Computed values

formula  system  method  remark  ground-state Bader charge of Ru [e]  Bader charge on Ru in the core-hole state, including the charge of the hole [e]
clean Ru(0001)  surface Ru atom (bonded to 9 Ru, and to 2 C and Ru of the adsorbate; level with the adsorbate-free surface's top heavy atom) beside reacted tricarbonyl(1,3-cyclohexadiene)ruthenium (split into C8H8O2Ru (on Ru) and CO (on Ru)), coverage 0.99 per nm²  r²SCAN on r²SCAN+rVV10 geometries  other products may be lower  0.11  -0.20